Simulation summary

Task: estimate the rev-vdW-DF2 result for substitutional C at a top-layer Ru site of Al/Ru-terminated RuAl(110) (C displaced from the lattice site after relaxation) (remark: this method missed its lab check on pure metals).
Answer: substitution energy (C taken from gaseous CH4 minus 2 H2, Ru returned to solid Ru) 2.17 eV and segregation energy (from the like site 4.2 Å deep, negative if this site is favored) -1.73 eV

Task: estimate the r2SCAN+rVV10 on rescaled rev-vdW-DF2 geometries result for Ni in place of one Rh atom 4.0 Å below the Rh(110) surface (remark: the same calculation in rev-vdW-DF2 missed its lab check on pure metals).
Answer: substitution energy (Ni taken from ferromagnetic solid Ni, Rh returned to solid Rh) 0.22 eV and segregation energy (from the like site 5.2 Å deep, negative if this site is favored) 0.02 eV

Task: estimate the BEEF-vdW on rescaled rev-vdW-DF2 geometries result for Zn in place of one Si atom 1.4 Å below the Si-terminated MnP-type RhSi(011) surface (axes b < a < c) (remark: the same calculation in rev-vdW-DF2 missed its lab check on pure metals).
Answer: substitution energy (Zn taken from solid Zn, Si returned to solid Si) 1.47 eV and segregation energy (from the like site 4.2 Å deep, negative if this site is favored) 0.04 eV

Task: estimate the rev-vdW-DF2 result for the NiSi(111) slab with one Pd atom substituted at the Si site 2.5 Å below its Ni/Si-terminated surface (lattice constants ordered b < a < c) (remark: this method missed its lab check on pure metals).
Answer: substitution energy (Pd taken from solid Pd, Si returned to solid Si) 1.15 eV and segregation energy (from the like site 4.9 Å deep, negative if this site is favored) -0.18 eV

Q: What does r2SCAN+rVV10 on rescaled rev-vdW-DF2 geometries give for antisite Al (Ni site, 4.3 Å deep) in Al-terminated NiAl(100) (remark: the same calculation in rev-vdW-DF2 missed its lab check on pure metals; the clean slab may be magnetic)?
A: The substitution energy (Al taken from solid Al, Ni returned to ferromagnetic solid Ni) is 1.77 eV.

Task: estimate the rev-vdW-DF2 result for a single Cu impurity on a subsurface Ni site 4.0 Å deep in ferromagnetic Ni(111) (remark: this method missed its lab check on pure metals).
Answer: substitution energy (Cu taken from solid Cu, Ni returned to ferromagnetic solid Ni) 0.19 eV

Q: What does rev-vdW-DF2 give for one molybdenum atom incorporated on the silicon sublattice in the outermost plane of the silicon-terminated (110) face of Mo3Si (remark: this method missed its lab check on pure metals)?
A: The substitution energy (Mo taken from solid Mo, Si returned to solid Si) is 2.67 eV and the segregation energy (from the like site 3.2 Å deep, negative if this site is favored) is 0.58 eV.

Task: estimate the rev-vdW-DF2 result for the Al3Sc(111) slab with one Ru atom substituted at the Sc site 2.6 Å below its Al/Sc-terminated surface (remark: this method missed its lab check on pure metals).
Answer: substitution energy (Ru taken from solid Ru, Sc returned to solid Sc) 0.91 eV and segregation energy (from the like site 4.9 Å deep, negative if this site is favored) -0.71 eV

Task: estimate the r2SCAN+rVV10 on rescaled rev-vdW-DF2 geometries result for I_Mo in MoSi2(112) (tetragonal, Si-terminated, site depth 5.0 Å) (remark: the same calculation in rev-vdW-DF2 missed its lab check on pure metals; metastable, as a structure with a displaced host atom lies lower).
Answer: substitution energy (I taken from gaseous HI minus ½ H2, Mo returned to solid Mo) 8.52 eV

Task: estimate the rev-vdW-DF2 result for a single substitutional Mn impurity in the surface plane of Ir(111) (remark: this method missed its lab check on pure metals).
Answer: substitution energy (Mn taken from a free Mn atom, Ir returned to solid Ir) -4.51 eV and segregation energy (from the like site 4.4 Å deep, negative if this site is favored) 0.00 eV

Task: estimate the BEEF-vdW on rescaled rev-vdW-DF2 geometries result for one boron atom incorporated on the silicon sublattice in the outermost plane of the silicon-terminated (111) face of CoSi2 (remark: the same calculation in rev-vdW-DF2 missed its lab check on pure metals; the thin clean slab is slightly more stable with its upper planes slid).
Answer: substitution energy (B taken from gaseous BH3 minus 3/2 H2, Si returned to solid Si) 0.32 eV

Q: What does rev-vdW-DF2 give for substitutional Ge at a site 2.1 Å below the Mo(110) surface (remark: this method missed its lab check on pure metals; run without spin, though it may be magnetic)?
A: The substitution energy (Ge taken from solid Ge, Mo returned to solid Mo) is 0.23 eV and the segregation energy (from the like site 4.4 Å deep, negative if this site is favored) is 0.17 eV.

Q: What does RPBE on rescaled rev-vdW-DF2 geometries give for Si in place of one Cu atom 1.0 Å below the Al-terminated θ-CuAl2(001) surface (remark: the same calculation in rev-vdW-DF2 missed its lab check on pure metals)?
A: The substitution energy (Si taken from solid Si, Cu returned to solid Cu) is 0.69 eV.

Task: estimate the RPBE on rescaled rev-vdW-DF2 geometries result for a single As impurity on a subsurface Co site 1.9 Å deep in ferromagnetic Co(0001) (remark: the same calculation in rev-vdW-DF2 missed its lab check on pure metals).
Answer: substitution energy (As taken from gaseous AsH3 minus 3/2 H2, Co returned to ferromagnetic solid Co) -0.04 eV and segregation energy (from the like site 4.0 Å deep, negative if this site is favored) 0.24 eV

Q: What does RPBE on rescaled rev-vdW-DF2 geometries give for substitutional Pt at a site 3.0 Å below the Ru(10-10) surface (remark: the same calculation in rev-vdW-DF2 missed its lab check on pure metals)?
A: The substitution energy (Pt taken from solid Pt, Ru returned to solid Ru) is 0.12 eV and the segregation energy (from the like site 4.6 Å deep, negative if this site is favored) is 0.19 eV.

Q: What does r2SCAN+rVV10 on rescaled rev-vdW-DF2 geometries give for P in place of one Ti atom 4.6 Å below the Si/Ti-terminated C54-TiSi2(131) surface (axes a < b < c) (remark: the same calculation in rev-vdW-DF2 missed its lab check on pure metals)?
A: The substitution energy (P taken from gaseous PH3 minus 3/2 H2, Ti returned to solid Ti) is 3.88 eV.

Task: estimate the RPBE on rescaled rev-vdW-DF2 geometries result for substitutional In at a site 2.1 Å below the Cu(111) surface (remark: the same calculation in rev-vdW-DF2 missed its lab check on pure metals).
Answer: substitution energy (In taken from gaseous InH3 minus 3/2 H2, Cu returned to solid Cu) -1.24 eV and segregation energy (from the like site 4.1 Å deep, negative if this site is favored) 0.05 eV

Task: estimate the BEEF-vdW on rescaled rev-vdW-DF2 geometries result for Hf in place of one Pt atom in the top plane of the Pt(111) surface (remark: the same calculation in rev-vdW-DF2 missed its lab check on pure metals).
Answer: substitution energy (Hf taken from solid Hf, Pt returned to solid Pt) -3.75 eV and segregation energy (from the like site 4.6 Å deep, negative if this site is favored) 0.78 eV